Simulation summary

compound	symmetry	system	method	remark	result
Ta₁₀PdAu₉N₈	Pmm2, No. 25	-	r2SCAN	-	E_form -0.77 eV per atom
Rb₂Y₂S₃	R3̄m, No. 166	-	rev-vdW-DF2	-	V/N 29.9 Å^3/atom
Zr₅Mo₁₁TcSbO₄₈	Cm, No. 8	-	r2SCAN+rVV10	-	theoretical density 4.13 g/cm^3; energy above the convex hull of competing phases 52 meV/atom; E_coh 6.05 eV per atom
Ni4CoTe8	P-3m1	(0001) surface	the study of adsorption in HSE06 (starting from r2SCAN's structures)	-	HSE06 ΔE_ads(Cl) -1.00 eV
Ca₂₆ZrC₂₇Se₉(202̄1)	P6̄m2, No. 187	-	r2SCAN	perhaps lowered by a distortion	surface energy per unit area 0.87 J/m²
Mg₁₄SiTe₁₆	Cmm2, No. 35	Agᵢ defect	r2SCAN+rVV10	in a cell of 31 atoms, may include the filling of a band	E_bind (single Ag interstitial) -0.28 eV
NbZnAl2	P4/mmm	-	RPA on RPBE's orbitals, for r2SCAN's lowest face	-	RPA surface energy 1.36 J/m²
Ca₂Zr₃Ge₄	P4₁2₁2, No. 92	-	PBEsol	-	calculated E_g 0.00 eV
LaY₂O₄	Cmcm, No. 63	-	r2SCAN	-	V/N 14.8 Å^3/atom
BaPt₁₂(110)	I4/mmm, No. 139	-	r2SCAN	-	surface energy per unit area 1.48 J/m²
NbAsO₅	P1̄, No. 2	-	r2SCAN	-	E_form -2.02 eV per atom
Cu₂MgSiO₄	Pmn2₁, No. 31	-	r2SCAN	-	E_form -1.93 eV per atom
CoFeN₂	P4̄m2, No. 115	-	r2SCAN	-	max. atomic moment 2.74 μB; saturation magnetisation μ_0M_s 0.29 T; magnitude of the spin polarization at the Fermi level 22 %
LiCuSiS3	P21	(001) surface	band alignment (HSE06, as a correction to r2SCAN+rVV10)	-	HSE06 driving force for photocatalytic H₂ evolution at pH 7 1.32 eV; HSE06 driving force for water oxidation at pH 7 0.55 eV; limiting overpotential available for splitting neutral water on the most stable crystal face at the HSE06 level 0.55 eV
CsTi₄W₆In₄	P4/mmm, No. 123	-	r2SCAN+rVV10	-	E_form -0.05 eV per atom
Sc₄Hf₉S₂₄(010)	C2/m, No. 12	-	r2SCAN+rVV10	-	surface energy per unit area 0.95 J/m²